DFT results

formula; symmetry; case; method; remark; result
SiFI3* → SiI3* + F* on Ru/Si-terminated RuSi(110) with the CsCl structure; -; -; optB88-vdW//rev-vdW-DF2; not checked against measurements; reaction energy (each species adsorbed separately) -1.04 eV
a-In–Ga–Zn–O with cation ratio In:Ga:Zn = 1:3:2; -; "O atom (bonded to 1 In, 1 Ga and 1 Zn; 2.45 Å from the defect) at interstitial H (charge -1; as H on metal; nearest metals Zn at 1.6 Å, In at 2.1 Å, Ga at 2.4 Å, Ga at 3.1 Å and Ga at 3.2 Å)"; LAK on r2SCAN geometries; "such values missed their lab check; a learned potential made the glass; usually not the lowest form at this charge; includes a lasting rearrangement of the glass"; quadrupole coupling C_Q of ¹⁷O 5.50 MHz
zirconium silicide Zr2Si; I4/mcm; N substituting for Si in an off-center position; PBEsol; not checked against measurements; "formation energy relative to that of N's most stable site (extreme Zr-rich limit, where a native defect costs no energy) 0.00 eV; formation energy relative to that of N's most stable site (extreme Si-rich limit, where a native defect costs no energy) 3.40 eV; formation energy relative to that of N's most stable site (chemical potentials midway between their two extremes) 1.56 eV"
adsorbate-free TiN(100); -; ordered monolayer of the alkyne C10H18 (R-C≡CH → RCC* + ½ H2, R = octyl), Γ = 4.48 molecules nm⁻², 2/cell; r2SCAN+rVV10 on rev-vdW-DF2 geometries; "this kind of calculation missed its lab check; such changes were mostly too negative"; change in work function on coating 0.85 eV
zinc oxide ZnO; P63mc; IDB* inversion domain boundary on (10-10), free-electron density of 10×10²⁰ /cm³; r²SCAN; -; expansion normal to the fault 0.063 Å
reaction Mo(acac)* → Mo* + acac* on Mo(110); -; acac: acetylacetonate; RPBE//rev-vdW-DF2; the barrier may be far too high, as the path may not begin at the reactant's lowest pose; activation barrier from the adsorbed reactant 0.73 eV
Mo(110)/a-Al2O3/Mo(110) MIM structure with 6.2 added oxygen atoms per nm²; -; "added Nb atom (bonded to 5 O at 2.02 to 2.15 Å and 1 Mo at 3.13 Å; 2.1 Å into the amorphous Al2O3 from the electrode's outer plane) at Nb on Al's site (2.1 Å into the amorphous Al2O3 from the electrode's outer plane) in a stack"; PBEsol ΔSCF on r2SCAN geometries; "atoms' shifts narrowly missed their lab check; one small model of the interface; the stack has a lower, rebuilt form; a final state screened by an electron from the metal, up to 1 eV under the poorly screened one; the oxide's binding energies are probably too high"; difference of the Nb 3d binding energy from that of gaseous NbF5 (the solid's counted from the Fermi level, and the gas's from the vacuum level) -12.43 eV
isolated system of one neutral hydrogen atom and one neutral sulfur atom; -; b = 0 trajectory on the lowest electronic state found, as a function of relative translational energy; scalar-relativistic Hartree-Fock; not checked against measurements; "distance of closest approach (at 1 eV) 0.972 Å; distance of closest approach (at 3 eV) 0.912 Å; distance of closest approach (at 10 eV) 0.788 Å; distance of closest approach (at 30 eV) 0.625 Å; distance of closest approach (at 100 eV) 0.4136 Å; distance of closest approach (at 300 eV) 0.2365 Å"
gas-phase dissociation GaH3(PMe3)⁻ (in loosely held pieces) → GaH2(PMe3)⁻ + H; -; -; ωB97M-V//ωB97X-D3(BJ); "not checked against measurements; the ion is at best metastable; a dipole-bound anion wouldn't show in this basis"; dissociation energy at 0 K 2.34 eV
Si-C bond breaking by acid hydrolysis (H3O⁺, aqueous) in the SiF3-CH3 cluster model of a low-dielectric-constant organosilicate; -; 1 further explicit water, etchant at 1 mol/L, an alternative to the lowest path found, direct path with no adduct; ωB97M-V/SMD//B3LYP-D4; "this method missed its lab check; a structure keeps a stray imaginary mode; with so few waters the separated reactants lie too high, so the etchant seems too reactive"; Gibbs energy barrier at 25 °C (largest rise from the reactants or any minimum reached first) 203.0 kJ/mol
low-cristobalite SiO2 (101) facet terminated by single silanols at 4.9/nm²; -; "surface O atom (bonded to Si, and to Hf of the adsorbate; 0.3 Å below the adsorbate-free surface's top heavy atom) beside the adsorbed product of the step O-Hf(NEt2)3* + H2O → O-Hf(NEt2)2(OH)* + HNEt2 (earlier: Hf(NEt2)4 binds at O-H and loses NEt2 as HNEt2), coverage = 0.61/nm2"; r2SCAN ΔSCF on r2SCAN+rVV10 geometries; "its lab check passed, but had no case like this; the product may have lower forms"; "core-level O 1s binding energy (from the vacuum level of the adsorbate-free surface, calibrated to one measured line) 536.39 eV; core-level O 1s binding-energy shift (relative to the substrate's own line) -1.59 eV; initial-state part of the O 1s shift (relative to the substrate's own line) -0.93 eV; final-state (screening) part of the O 1s shift (relative to the substrate's own line) -0.66 eV"
the gas-phase protolysis Ga(C2H5)3 + HI → Ga(C2H5)2I + C2H6; -; -; PBE0-D3(BJ)//ωB97X-D3(BJ); the same calculation in ωB97M-V missed its lab check on activation energies; activation enthalpy at 298 K (from separated reactants, singlet path) -9.8 kJ/mol
ZrCl4 on an initially clean (10-10) surface of GaN; -; coverage 1.01 × 10¹⁴ cm⁻², molecular state; HSE06-D3//r2SCAN+rVV10; not checked against measurements; adsorption energy (negative if bound) -4.55 eV
gas-phase reaction AlH2(NEtMe) → AlH2(NHMe) + C2H4; -; -; PBE0-D3(BJ); not checked against measurements; "reaction enthalpy at 298 K 89.5 kJ/mol; reaction entropy at 298 K and 1 bar 157 J/(mol K)"
clean (-111) surface of monoclinic HfO2; -; ordered monolayer of the carboxylic acid C12H24O2 (R-COOH → RCOO* + H*, R = undecyl, H* on a surface anion), Γ = 2.29 molecules nm⁻², 1/cell; r2SCAN+rVV10 on rev-vdW-DF2 geometries; not checked against measurements; reaction energy per molecule (from the uncoated surface and the gas, negative if favourable) -3.61 eV
second intermediate in the aqueous oxidation of the Ge-Si bond of Ge(GeH3)2(OH)-SiH3 (a cluster model of SiGe) by HO2⁻; -; "3 further explicit waters, etchant at 1 mol/L, multistep oxidation; at this point: with the bond broken and nothing in its place"; B3LYP-D4/C-PCM; -; Ge-Si distance (bond to the leaving group) 4.627 Å
gas-phase ligand-exchange reaction SiHCl3 + Zn(C2H5)2 → SiCl3CH2CH3 + ZnH(C2H5); -; -; PBE0-D3(BJ)//ωB97X-D3(BJ); not checked against measurements; reaction enthalpy at 298 K -49.0 kJ/mol
molybdenum silicide MoSi2; I4/mmm; free-standing (001) slab, 0.78 nm thick,, 6-atomic-layer slab, Si-terminated on both sides, unrelaxed spacing of 1.29 Å to the subsurface Mo layer, ordered N adlayer (9.7 atoms/nm²) on the top surface, T = 300 K, transport along [010], projected onto atomic spheres; r²SCAN; -; "share of the ballistic conductance (on the adsorbed N) 10.0 %; share of the ballistic conductance (layer 1 from the top, Si) 2.2 %; share of the ballistic conductance (layer 2 from the top, Mo) 37.4 %; share of the ballistic conductance (layer 3 from the top, Si) 2.5 %; share of the ballistic conductance (layer 4 from the top, Si) 1.9 %; share of the ballistic conductance (layer 5 from the top, Mo) 36.0 %"
layer of Br adatoms on the Al-terminated (110) face of gamma-phase TiAl; -; supercell area of 1.37 nm²; r2SCAN+rVV10//rev-vdW-DF2; "not checked against measurements; the surface itself rearranges; at best metastable in rev-vdW-DF2; may be far too high, as forms that rebuild the surface were set aside; the slab's lower magnetic state isn't used"; mean formation energy per adsorbate (9.5 per nm², against Br2(g)) -1.94 eV
polar o-phase HfO2 with Ce on 6.25% of cation sites, the dopants occupying neighbouring cation planes one after another, perpendicular to the Pca2_1 c axis; -; no applied stress, Hf30Ce2O64 supercell, polarity inversion in 32 f.u. via the lowest-energy unconstrained route found; r²SCAN; not checked against measurements; switching barrier 67.0 meV per formula unit
amorphous In-Ga-Zn oxide (In:Ga:Zn = 1:4:1); -; "Ga atom (neighbours O at 1.89, 1.89, 1.92, 2.01 and 2.02 Å; H at 2.14 Å; nearest metal Ga at 2.91 Å; 2.14 Å from the defect) at interstitial H (charge 0; as H on metal; nearest metals Zn at 2.0 Å, Ga at 2.1 Å, Ga at 2.6 Å, Ga at 2.9 Å and Ga at 3.2 Å)"; r²SCAN; "a learned potential made the glass; this form is never the stable one in HSE06"; "net s spin on the atom (in its PAW sphere) -0.005 electrons; net p spin on the atom (in its PAW sphere) -0.005 electrons; net d spin on the atom (in its PAW sphere) 0.007 electrons"
isolated system of one neutral magnesium atom and one neutral gold atom; -; lowest electronic state found, unrestricted calculation; scalar-relativistic r2SCAN; -; "expectation value of S² (1.2 Å apart) 0.76; expectation value of S² (1.3 Å apart) 0.76; expectation value of S² (1.4 Å apart) 0.76; expectation value of S² (1.5 Å apart) 0.76; expectation value of S² (1.6 Å apart) 0.76; expectation value of S² (1.8 Å apart) 0.76"
gaseous OsBr2⁺; -; sextet, cation of: osmium dibromide; B2GP-PLYP-D3(BJ)//ωB97X-D3(BJ); -; electronic energy of the quartet relative to the sextet 0.15 eV
amorphous Ga2O3 (a-Ga2O3); -; "O atom (bonded to 3 Ga; 2.79 Å from the defect) at an O vacancy (charge +2; the missing O was bonded to 3 Ga; nearest metals Ga at 2.6 Å, Ga at 2.8 Å, Ga at 2.8 Å, Ga at 3.0 Å and Ga at 3.2 Å)"; r²SCAN; "such values missed their lab check; a learned potential made the glass"; "quadrupole coupling C_Q of ¹⁷O 5.46 MHz; field-gradient asymmetry η 0.10"